Simulation summary

Compound  Symmetry  Case  Functional  Remark  WF [eV]
titanium ruthenium silicide TiRuSi  Pnma, orthorhombic  (100) facet, d_slab = 6.0 Å  MS0  -  4.30
intermetallic Mg₂Zn₂Al  -  thin (100)-oriented layer, thickness ≈ 13 Å, indices referred to the ordered cell, Pb substituted for the outermost Mg  HISS  -  4.08
intermetallic FeCo₄ (0001) surface  R-3m, rhombohedral  d_slab = 8.0 Å  optB88-vdW  -  4.02
intermetallic PdAuNiSn₂ (11-20) surface  P3m1, trigonal  d_slab = 6.6 Å  PBEsol  -  4.55
scandium palladium silicide Sc₂PdSi₂  -  thin (100)-oriented layer, thickness ≈ 13 Å, indices referred to the ordered cell, Zr substituted for the outermost Sc  HISS  -  3.73
IrSn4  P4/nbm  (100) surface, 9.5 Å film  HSEsol  -  4.38
AuSn2Sb  R-3m  (10-10) surface, 4.8 Å film  HSE06  -  4.16
intermetallic Ru₂NiAl₂ (110) surface  I4mm, tetragonal  d_slab = 6.2 Å  optB86b-vdW  -  4.99
intermetallic Zr₂PdAl  -  thin (110)-oriented layer, thickness ≈ 11 Å, In substituted for the outermost Al  LDA  -  4.22
calcium lanthanum nitride Ca₅LaN₄  C2/m, monoclinic  (010) facet, d_slab = 7.2 Å  PBEsol  -  2.30
ordered Hf₀.₅Ti₁.₅Mn (101) surface  P4/mmm, tetragonal  d_slab = 8.6 Å  PBEsol  -  3.88
scandium tin oxide Sc₃SnO  P4/mbm, tetragonal  (100) facet, d_slab = 12.3 Å  HSE06  -  2.67
intermetallic Ca₃Mg₄Y₂ (10-10) surface  P-3m1, trigonal  d_slab = 9.5 Å  r²SCAN  -  2.94
TaSn4S5Se5  Cm  sheet, 1 layer  r²SCAN+rVV10  doubtful  5.50
CoZrBC  -  thin (100)-oriented layer, ≈10-Å-thick layer, indices in the ordered crystal's lattice basis  r²SCAN  -  4.40
Ba2Pt6GaAs  R-3m  (11-20) surface, 6.7 Å film  r²SCAN  -  4.30
titanium ruthenium silicide Ti₂RuSi₂  -  thin (100)-oriented layer, ≈9-Å-thick layer, indices in the ordered crystal's lattice basis  rev-vdW-DF2  -  4.52
intermetallic TiNb₂Mo₃ (101) surface  P4/mmm, tetragonal  d_slab = 12.0 Å  r²SCAN  -  3.62
Cu3Au-type InPt₃ (111) surface  -  d_slab = 9.2 Å  TM  -  4.91
intermetallic Pt₇Ni₂  -  thin (11-20)-oriented layer, roughly 7 Å in thickness, a {211} face of the cubic parent, outermost platinum substituted with iridium  r²SCAN  doubtful  5.34
Sc₂SiSe (110) surface  Cmcm, orthorhombic  d_slab = 7.6 Å  MS0  -  2.64
intermetallic Mg₂GaAl₂ (100) surface  P2/m, monoclinic  d_slab = 13.0 Å  rMS-RPBEl  -  3.60
intermetallic TaPd₈ (100) surface  I4/mmm, tetragonal  d_slab = 4.1 Å  HSE06  -  4.37
intermetallic Sr₂Ir  -  thin (110)-oriented layer, thickness ≈ 8 Å, Pt substituted for the outermost Ir  mBEEF  -  2.72
intermetallic Ti₃W (001) surface  Cmcm, orthorhombic  d_slab = 4.4 Å  HSE06  -  4.08
intermetallic MgRh₂Bi₄ (10-11) surface  R-3m, rhombohedral  d_slab = 7.7 Å  r²SCAN  -  4.21
intermetallic Y₂Rh₂Zn (010) surface  C2/c, monoclinic  d_slab = 8.0 Å  PBEsol  -  3.44
titanium nickel arsenide Ti₂NiAs  P2₁/m, monoclinic  (010) facet, d_slab = 3.6 Å  r²SCAN  -  3.94
niobium tin sulfide NbSn₂S₆  P-31m, trigonal  2D sheet, 2-layer  rVV10  doubtful: the cells may differ in a second way, such as a distortion that only some of them made, so their differences needn't come from the stated change  6.12
ordered Ga₀.₅Al₀.₅P (0001) surface  R-3m, rhombohedral  d_slab = 12.9 Å  SG4  -  4.40
Al₂CuAsSe₂ (100) surface  I-4m2, tetragonal  d_slab = 5.9 Å  vdW-DF2  doubtful  5.00
La6Co2Pd  -  (11-20) film, about 14 Å thick ({10-10} on the underlying hexagonal axes)  HSEsol  -  2.69